Computed values

DD-PBE0 on HSE06 geometries gives the (Zr(Hf)–Mg(Hf)) defect complex in monoclinic hafnium dioxide (charge -1, spin 1/2, about C1 symmetry, nucleus: O with 1 Zr at 1.97 Å, 1 Mg at 2.02 Å and 1 Hf at 2.07 Å, 2.77 Å from the atom with the most spin) (remark: this charge is never the stable one) a ¹⁷O hyperfine coupling (A_xx + A_yy + A_zz)/3 of -4.97 MHz, an anisotropic part b of the ¹⁷O hyperfine interaction (A∥ = a_iso + 2b) of -4.06 MHz, a ¹⁷O NQCC of 0.82 MHz and a Voronoi spin population of the atom of 0.022 electrons. harmonic transition-state theory on optB88-vdW//rev-vdW-DF2 predicts that the reaction Ru(EtCp)* + H* → Ru* + EtCpH* on Ru(10-15) (EtCpH: 1-ethylcyclopentadiene) (remark: the same calculation in rev-vdW-DF2 missed its lab check on barriers; an adsorbate's ring lies on the surface, and has nearly left its metal; the saddle is only one stage's, and another may be higher; DFT didn't follow the whole path) has a base-10 logarithm of the per-site forward rate constant in s⁻¹ at 200 °C and unit coverages of -4.5, a base-10 logarithm of the per-site forward rate constant in s⁻¹ at 300 °C and unit coverages of -1.3 and a base-10 logarithm of the per-site forward rate constant in s⁻¹ at 400 °C and unit coverages of 1.0. PBEsol on HSE06 geometries gives the (O(i)–Zr(Si)) defect complex in alpha-quartz silicon(IV) oxide (charge -1, spin 1/2, about C1 symmetry, nucleus: Si with 5 O at 1.66 to 1.79 Å, 1.79 Å from the atom with the most spin) (remark: the isotropic part lacks core polarization) an isotropic HFCC of ²⁹Si of 31.1 MHz and a silicon-29 dipolar hyperfine coupling constant (A∥ − A_iso)/2 of -0.94 MHz. r2SCAN ΔSCF on r2SCAN+rVV10 geometries predicts that a C atom (bonded to 3 H and Al; one of 2 alike) of intact adsorbed AlMe2(OiPr) on OH/NH-terminated β-Si3N4(0001) with 6.0 OH nm⁻² and 6.0 NH nm⁻² (0.67 nm⁻² coverage) (remark: not checked against measurements; the surface is metastable, as it has a lower form) has a C 1s XPS chemical shift vs. gas-phase DMAI (its C bonded to 3 H and Al) of -1.14 eV, an initial-state part of the C 1s shift (relative to C bonded to 3 H and Al in gaseous AlMe2(OiPr)) of -0.19 eV and a screening part of the C 1s XPS binding-energy shift relative to C bonded to 3 H and one Al in gas-phase DMAI of -0.95 eV. r2SCAN gives an isolated [100] wire in vacuum, 0.61 nm in diameter, of Ru2Si (space group Pnma, orthorhombic) (Ru8Si4 per period, 12 atoms in total) (remark: magnetic here, unlike the bulk, perhaps spuriously; functionals differ widely on its moments) a largest local magnetic moment on any atom of 1.26 μB, a lowest site magnetic moment (largest moment taken as positive) of -1.26 μB and a Σμ_i over all atoms in the 12-atom cell of 0.00 μB. DD-PBE0 predicts that an O vacancy in amorphous In-La oxide (In:La = 5:1) (Fermi level at the conduction band minimum, against ½O2) (remark: a learned potential made the glass; not checked against measurements) has a standard deviation of the defect formation energy across sites (q = +2) of 0.53 eV. HSE06-D3(BJ)//r2SCAN+rVV10 gives the reaction O-Ti(NMe2)3* + H2O → O-Ti(NMe2)2(OH)* + HNMe2 (co-reactant's ligand exchange; following O-H* + Ti(NMe2)4 → O-Ti(NMe2)3* + HNMe2; the grafted Ti is bonded to one O and one OH of the surface) on hexagonal La2O3(0001) hydroxylated to 10.0 OH/nm² (1.20 nm² simulation cell) (remark: r2SCAN+rVV10 missed its lab check on barriers; the barrier may be largely the molecule's release from another site) an activation energy with respect to the adsorbed reactant of 0.15 eV, a ΔE‡ measured from the infinitely separated reactants of -0.48 eV, a ΔE‡_rev, largest rise from a minimum to a saddle of 0.15 eV and an E_a,overall incl. desorption (largest energy increase from any state to a later one) of 0.20 eV. LAK on r2SCAN+rVV10 geometries predicts that MoTe2 (2H polytype, P63/mmc) containing 4.1×10²⁰ P atoms per cm³ on 1.56% of its Te lattice sites (layered bulk crystal, periodic neutral dopants, pristine r2SCAN+rVV10 cell, no SOC) (remark: not checked against measurements) has a K conduction valley energy referenced to the CBM in the undoped host of 0.171 eV, a doping-induced change in the K conduction-valley energy relative to the CBM of -0.031 eV and an E_VBM − E_v(K) in the undoped host of 0.025 eV. harmonic transition-state theory on r2SCAN+rVV10//rev-vdW-DF2 predicts that the reaction Rh(CH2CHCH2)(CO)2* → Rh(CH2CHCH2)(CO)* + CO* on Si-terminated MnP-type RhSi(011) (axes b < a < c) precovered with 12.6 H per nm² (periodic surface cell of 1.58 square nanometres) (remark: the same calculation in rev-vdW-DF2 missed its lab check on clean surfaces' barriers; the layer rearranges into a higher form than its reference, and a lower one may exist; the surface itself rearranges; no saddle was found on the path; may be too fast, as any rise to the separated fragments isn't counted) has a log10 of the forward rate coefficient in s⁻¹ at 200 °C of -0.3, a log10 of the forward rate coefficient in s⁻¹ at 300 °C of 2.2 and a log10 of the forward rate coefficient in s⁻¹ at 400 °C of 3.9. LAK on r2SCAN geometries gives Cl:CdSe in the wurtzite (P6₃mc) structure at [Cl] = 4.9×10²⁰ cm⁻³, i.e. 2.78% of the Se sites (periodic doping, neutral charge state, lattice vectors held at pristine r2SCAN+rVV10 values, SOC off) (remark: not checked against measurements) a change in VBM energy due to doping, with the host atom cores as reference of -0.036 eV, a band-unfolding weight of the VBM state of 94 %, a Cl character at the top of the valence band of 0.2 %, a shift of the conduction band minimum on doping, referenced to the host atomic cores of -0.075 eV, a band-unfolding weight of the CBM state of 99 % and a chlorine character of the conduction band edge of 1.0 %. HSE06 ΔSCF on HSE06+D3(BJ) geometries predicts that an S atom (bonded to 3 Mo at 2.39 to 2.40 Å; 2.9 Å from the defect's centre; 1.5 Å into the monolayer MoS2 from the interface) at an O vacancy (charge +2; 1.1 Å into the amorphous HfO2 from the interface) in a stack of amorphous HfO2 on single-layer MoS2 (remark: atoms' shifts narrowly missed their lab check; one small model of the interface; the defect has rebonded away from its first site) has a ΔBE (S 2p, same atom, with defect minus without) of 0.30 eV. HSE06 on r2SCAN geometries predicts that an In atom (with a share of the trapped electrons; neighbours O at 2.24, 2.25, 2.27 and 2.28 Å; nearest metal In at 2.95 Å; 5.06 Å from the defect) at interstitial H (charge -1; as a hydroxyl; nearest metals Ga at 2.4 Å, Ga at 2.7 Å, In at 2.7 Å, Ga at 2.8 Å and In at 3.2 Å) in amorphous In-Ga oxide (In:Ga = 1:5) (remark: such values missed their lab check, which had only other elements; a learned potential made the glass; it may ionize in a larger cell; metals trap two of the electrons, and in HSE06 such forms are almost never as stable as charge +1) has a ¹¹⁵In nuclear quadrupole coupling constant (C_Q) of 349 MHz and a η (EFG) of 0.68. HSE06 predicts that a Si vacancy with added H near the interface of SiO2 on Si(001) (model 2) (Si side of interface 1, d = 2.7 Å) (remark: one site in one model; shallow levels aren't counted) has a ground-state charge state in the p-type limit (E_F at the Si VBM) of 0.00 e and a defect charge state with the Fermi level at the Si conduction band edge of -1 e. HSE06 predicts that a regular C-C bond with added S near the SiO2/4H-SiC interface (polar faces, model 4) (1.1 Å inside 4H-SiC from interface 1, SiO2/4H-SiC on the (0001) Si face) (remark: one site in one model) has a M_tot (spin) for charge state -1 of 1 μB, a d_min of the S atom (bond to C, q = -1) of 1.755 angstrom, a q_IAO(S), charge state -1 of -0.09 e and a maximum Hirshfeld spin moment on a single atom (S), charge state -1 of 0.41 μB. r2SCAN gives Ga-site Cu at the Ga-core Frank partial dislocation of vacancy character in gallium monoarsenide (GaAs) (space group F-43m, cubic) (b = 1/3⟨111⟩, ξ = ⟨110⟩, SF plane (111), best core geometry from the search, supercell length 16.0 Å per defect along the line) (remark: this method missed its lab check in Si) a dislocation binding energy for a Fermi level 0.09 eV above the valence band maximum, positive if attractive of 1.34 eV and a dislocation binding energy for a Fermi level 0.85 eV above the valence band maximum, positive if attractive of 0.64 eV. DD-RSH-CAM predicts that C on Al's site in Ga7AlAs8 (space group F-43m) (an ordered alloy) (remark: this method missed its lab check on levels) has a 300 K emission peak width (FWHM) for capture of a VBM hole by the 0 charge state of 0.19 eV.